{"compound": "Y-Au-In compound YAu2In", "space_group": "P6_3/mmc", "method": "r²SCAN+SOC", "density of states within about 0.2 eV of the Fermi energy [states/eV per atom]": 0.451}
{"compound": "lanthanum rhodium palladium phosphide (LaRhPdP2)", "system": "(100) thin film, thickness: approx. 8 Å, indexing: ordered cell", "method": "HSE06", "density of states within about 0.2 eV of the Fermi energy [states/eV per atom]": 0.431}
{"compound": "La-Pt-Al compound La2PtAl", "space_group": "R3m", "system": "(11-20)-oriented surface, 6.8 Å thick", "method": "PBEsol", "density of states within about 0.2 eV of the Fermi energy [states/eV per atom]": 1.076}
{"compound": "Pd5Cu4", "space_group": "I4/mmm", "system": "(101) surface, 10.1 Å film", "method": "r2SCAN", "density of states within about 0.2 eV of the Fermi energy [states/eV per atom]": 0.862}
{"compound": "MoReSe4", "space_group": "Pmmn", "system": "sheet, 1 layer", "method": "HISS", "density of states within about 0.2 eV of the Fermi energy [states/eV per atom]": 0.377}
{"compound": "Pt-Ni compound Pt8Ni", "space_group": "I4/mmm", "system": "(100)-oriented surface, 16.5 Å thick", "method": "HSE06", "density of states within about 0.2 eV of the Fermi energy [states/eV per atom]": 0.635, "spin polarization P close to the Fermi level [%]": -9.19, "largest on-site spin moment [μB]": 1.523}
{"compound": "Sr-Ag-Al compound SrAg2Al2", "space_group": "P4/nmm", "method": "HSE06", "density of states within about 0.2 eV of the Fermi energy [states/eV per atom]": 0.407}
{"compound": "Mg4AgGa5", "space_group": "P4/mmm", "system": "(101) surface, 11.9 Å film", "method": "r2SCAN", "density of states within about 0.2 eV of the Fermi energy [states/eV per atom]": 0.301}
{"compound": "Pd-Au-In compound Pd4Au3In2", "space_group": "C2/m", "method": "r2SCAN", "density of states within about 0.2 eV of the Fermi energy [states/eV per atom]": 0.296}
{"compound": "Ni-Au-In compound Ni2AuIn", "space_group": "I-4m2", "method": "LDA", "density of states within about 0.2 eV of the Fermi energy [states/eV per atom]": 0.615, "mean Fermi speed [10⁵ m/s]": 4.560}
{"compound": "NbCoP", "space_group": "P-62m", "system": "(10-10) surface, 20.8 Å film", "method": "HSE06", "density of states within about 0.2 eV of the Fermi energy [states/eV per atom]": 0.574}
{"compound": "yttrium gold silicide (YAuSi)", "system": "(001) thin film, ≈12-Å-thick layer with the outermost Y substituted by Nd, indices in the ordered crystal's lattice basis", "method": "PBEsol", "remark": "doubtful", "density of states within about 0.2 eV of the Fermi energy [states/eV per atom]": 1.103, "spin polarization P close to the Fermi level [%]": 66.52}